Simulation summary

Calculations on Mg<sub>2</sub>Ga<sub>2</sub>O<sub>5</sub> (P6<sub>3</sub>/mmc, hexagonal) (using the Mg<sub>2</sub>In<sub>2</sub>O<sub>5</sub> cell parameters) with DFT (PBEsol) yield an electron band mass of 0.20 m0.

Calculations on MgHgZn<sub>3</sub>Se<sub>5</sub> (Imm2, orthorhombic) with DFT (r2SCAN) yield an electron band mass of 0.12 m0.

With DFT-LDA, we obtain for C<sub>4</sub>H<sub>4</sub>I<sub>2</sub>HgN<sub>2</sub> (C2/c, monoclinic) (remark: doubtful: it relaxed to a cell whose proportions differ from the given one's by over 8%) an electron band mass of 1.63 m0.

Calculations on BeZn<sub>6</sub>Te<sub>7</sub> (R3, rhombohedral) with DFT (PBEsol) yield an electron band mass of 0.10 m0.

Calculations on ZrTeClI (R3m, rhombohedral) with r2SCAN+rVV10+SOC yield an electron band mass of 1.14 m0.

Calculations on La2SiBr2 (P-3m1) with MVS yield an electron band mass of 0.37 m0.

Calculations on Cd5ZnSSe5 (P3m1) with DFT (PBEsol) yield an electron band mass of 0.07 m0.

With DFT (r2SCAN), we obtain for In<sub>5</sub>AlP<sub>6</sub> (Pm, monoclinic) (+2.25% (010) biaxial strain, out-of-plane dimension fixed) an electron band mass of 0.09 m0.

With DFT (PBEsol), we obtain for Ba<sub>3</sub>GeS<sub>4</sub> (P4/mmm, tetragonal) an electron band mass of 0.26 m0.

With TASK, we obtain for NiAs-type MgTe (P6<sub>3</sub>/mmc, hexagonal) (biaxial ε<sub>∥</sub> = +3%, (0001) plane) an electron band mass of 0.32 m0.

Calculations on BeMnS<sub>2</sub> (I-42d, tetragonal) with hybrid DFT (HSE06) yield an electron band mass of 0.79 m0.

Calculations on MgHgTe2 (Amm2) with DFT (r2SCAN) yield an electron band mass of 0.08 m0.

With DFT (PBEsol), we obtain for RbKCl<sub>2</sub>F<sub>12</sub> (R-3, rhombohedral) (biaxial ε<sub>∥</sub> = +2%, (11-20) plane) (remark: doubtful: two programs disagree under PBEsol) an electron band mass of 5.36 m0.

Calculations on LiBa<sub>2</sub>AgP<sub>2</sub> (P-6m2, hexagonal) with DFT (r2SCAN) yield an electron band mass of 0.45 m0.

Calculations on In<sub>5</sub>GaP<sub>4</sub>Sb<sub>2</sub> (Pmm2, orthorhombic) with DFT (r2SCAN) (remark: doubtful: the gap is so narrow that the bands may be inverted) yield an electron band mass of 0.03 m0.

Calculations on NaBiTi<sub>2</sub>O<sub>6</sub> (R3, rhombohedral) (+2.4% (0001) biaxial strain, out-of-plane dimension fixed) with DFT-LDA yield an electron band mass of 0.95 m0.

With r2SCAN+D3(BJ), we obtain for CH<sub>8</sub>N<sub>4</sub>O<sub>4</sub>Te (P-1, triclinic) (biaxial ε<sub>∥</sub> = -1%, (100) plane) an electron band mass of 0.98 m0.

Calculations on NbAsO5 (P4/nmm) with DFT (r2SCAN) yield an electron band mass of 1.42 m0.

With MS1, we obtain for InAl<sub>5</sub>P<sub>2</sub>As<sub>4</sub> (P3m1, trigonal) an electron band mass of 0.35 m0.

Calculations on Ba<sub>3</sub>SrNb<sub>2</sub>O<sub>9</sub> (P-3m1, trigonal) (+2.4% [11-20] uniaxial strain, lateral dimensions fixed) with DFT (r2SCAN) (remark: doubtful: the result may have an error that comes from the set-up or the analysis) yield an electron band mass of 0.94 m0.

Calculations on C<sub>28</sub>H<sub>12</sub>F<sub>4</sub>N<sub>4</sub>O<sub>2</sub>S<sub>2</sub> (P-1, triclinic) (at 2 GPa) with PBEsol+D3 (remark: doubtful: the gap is so narrow that the bands may be inverted) yield an electron band mass of 1.66 m0.

Calculations on InSnS<sub>3</sub> (C2/m, monoclinic) with rev-vdW-DF2 yield an electron band mass of 0.26 m0.

Calculations on Ca3Al2S5Se (R3) with DFT (r2SCAN) yield an electron band mass of 0.42 m0.

With DFT (PBEsol), we obtain for TlPbSbBr<sub>6</sub> (P312, trigonal) (remark: doubtful) an electron band mass of 0.52 m0.